DFT results

1. HF₂⁻ attack on SiH(SiH₃)₂-H (a cluster representing silicon) with Si–H cleavage in water, 1 further explicit water, etchant at 1 mol/L, associative path: ωB97M-V/SMD//B3LYP-D4 (remark: this method missed its lab check; B3LYP-D4 and ωB97M-V disagree, so the saddle may be misplaced; with so few waters the separated reactants lie too high, so the etchant seems too reactive) Gibbs energy of activation at 25 °C taken as the largest increase from the reactants or any preceding minimum 83.5 kJ mol⁻¹, lg(k/s⁻¹) per bond from Eyring theory at 25 °C and c(etchant) = 1 mol/L -1.8, log_10 of the per-bond second-order Eyring rate constant (M⁻¹ s⁻¹) at 25 °C in the dilute limit -1.8